Computed values

1. amorphous SiO2 surface bearing 4.1 OH groups per nm², reaction OH* + MeSH → SMe* + H2O (MeSH = methanethiol), 1.45 nm² cell, gas at 10 Pa: transition-state theory on optB88-vdW//r²SCAN+rVV10 (remark: r2SCAN+rVV10 missed its lab check on sticking probabilities; one patch of a glass that a learned potential made; the reference surface relaxed to a lower form; the slab has a lower form) log10 of the reverse rate constant in s⁻¹ (250 °C) 3.8, log10 of the reaction probability per collision (250 °C) -15.2
2. TiN(001)/a-Ta2O5/TiN(001) stack with 5.2 × 10¹⁴ cm⁻² of additional O: DFT-HSE06 (remark: one small model of the interface) number of Bader electrons gained by the electrode per interface area -5.61 per nm²
3. gas-phase dissociation SnMe(OMe)⁺ → SnMe⁺ + OCH3: ωB97M-V//ωB97X-D3(BJ) (remark: not checked against measurements) dissociation energy at 0 K 1.95 eV
4. the gas-phase reaction SiCl(NH2)3 → SiCl(NH2)2 + NH2: PBE0-D3(BJ) (remark: not checked against measurements) bond dissociation enthalpy at 298 K 447.3 kJ/mol, reaction entropy at 298 K and 1 bar 175 J/(mol K)
5. reaction Rh(C2H4)2(Cp)* → Rh(C2H4)2* + (Cp)* on Rh(111) precovered with 12.7 H per nm², 1.57 nm² cell: r²SCAN+rVV10//rev-vdW-DF2 (remark: the same calculation in rev-vdW-DF2 missed its lab check on clean surfaces' barriers; the clean surface's value is doubtful; DFT didn't follow the whole path; the saddle is mainly another motion than the bond's breaking; the slab's lower magnetic state isn't used) energy of the transition state less that on the clean surface, both relative to the gas 0.20 eV
6. amorphous InGaZnO_x (In/Ga/Zn molar ratio 1/4/1), Ga atom (neighbours O at 1.82, 1.86 and 1.94 Å; H at 1.56 Å; nearest metal Ga at 3.02 Å; 1.56 Å from the defect) at an O vacancy holding one H (charge +1; as H on metal; the missing O was bonded to 3 Ga; nearest metals Ga at 1.8 Å, Ga at 2.3 Å, Ga at 2.8 Å, Ga at 3.0 Å and Ga at 3.1 Å): LAK ΔSCF on r²SCAN geometries (remark: not checked against measurements; a learned potential made the glass; without the cell's charged background, about 0.2 eV higher per unit of positive charge) core-level Ga 2p binding-energy shift (relative to its element's mean in the defect-free film) 0.08 eV
7. amorphous InGaZnO_x (In/Ga/Zn molar ratio 2/2/1), In atom (neighbours O at 2.10, 2.11, 2.13, 2.14 and 2.28 Å; nearest metal Zn at 3.10 Å; 3.76 Å from the defect) at interstitial H (charge +1; as a hydroxyl; nearest metals Ga at 2.3 Å, Ga at 2.5 Å, Ga at 2.6 Å, In at 2.7 Å and In at 3.5 Å): r²SCAN ΔSCF (remark: not checked against measurements; a learned potential made the glass; includes a lasting rearrangement of the glass; without the cell's charged background, about 0.2 eV higher per unit of positive charge) core-level In 3d binding-energy shift (relative to its element's mean in the defect-free film) 0.12 eV
8. GaAl7N8 in Cm, No. 8, chromium interstitial, an ordered alloy: DD-RSH-CAM (remark: a lower state may be missing; this method missed its lab check on levels) zero phonon line (electron capture at charge +3) 3.61 eV, relaxation energy (electron capture at charge +3) 0.96 eV, emission peak if radiative (electron capture at charge +3) 2.65 eV, emission width at 300 K (electron capture at charge +3) 0.71 eV
9. 4H-SiC, pair made of the oxygen interstitial and the hydrogen interstitial, 4H polytype, charge +1, Cs symmetry, local vibrational mode: the highest of 7, mainly a stretch of C-H: RPBE at r²SCAN's lattice harmonic wavenumber 2939 cm-1
10. O-decorated Σ3 (111)[1-10] STGB of BCC W, interstitial, 2.87 solute atoms per nm²: DFT-r2SCAN shortest O-W distance 2.14 Å, Bader charge of the O solute -1.29 e, expansion normal to the boundary, relative to the clean one 0.06 Å
11. H-terminated Si(001)-2×1 (except at the reaction site), reaction Si2Cl6(g) → Si2Cl5* + Cl* (dissociative adsorption) at the two atoms of one dimer (bare Si and bare Si), 2.36 nm² cell: HSE06-D3(BJ)//r²SCAN+rVV10 (remark: not checked against measurements) adsorption energy before reaction (negative if bound) -0.74 eV, reaction energy (from the separated reactants to the product) -3.04 eV
12. β-Si3N4, pair made of the oxygen interstitial and an oxygen atom occupying a nitrogen lattice site, in its lowest form at each charge: DFT-HSE06 (remark: not checked against measurements) relaxation volume (charge 0) 3.1 Å³
13. CuAl2 (211) surface in I4/mcm, No. 140, outer planes as cut: Cu/Cu/Al/Al at depths of 0.0/1.2/1.4/1.7 Å, axes: 6.0 × 6.0 × 4.9 Å: optB88-vdW//rev-vdW-DF2 (remark: not checked against measurements) work function 4.31 eV
14. gaseous SiH2(iPr), name: dihydrido(isopropyl)silicon: ωB97M-V//ωB97X-D3(BJ) Si 3p share of the extra electron's orbital in the relaxed anion 71 %, Si 3s share of the extra electron's orbital in the relaxed anion 17 %, H 1s share of the extra electron's orbital in the relaxed anion 6 %, C 2p share of the extra electron's orbital in the relaxed anion 4 %, root-mean-square radius of the extra electron's orbital in the relaxed anion 1.9 Å
15. clean (-111)-oriented monoclinic HfO2 surface, S atom (bonded to 2 H, and to Hf of the surface; donating an H bond to O) of intact adsorbed H2S, coverage 0.76 per nm²: r²SCAN on r²SCAN+rVV10 geometries (remark: at best metastable, as a reacted form is lower) Bader charge of S (ground state) -0.15 e, Bader charge of S (with the core hole, counting its charge) -0.13 e, adsorbate's gain of Bader electrons with the core hole (which overstates the charge transfer) 0.26
16. gas-phase dissociative ionization e⁻ + TaCl5(NHMe2) → TaCl5⁺ + HNMe2 + 2 e⁻: ωB97M-V//ωB97X-D3(BJ) (remark: not checked against measurements) thermochemical threshold energy at 0 K 11.66 eV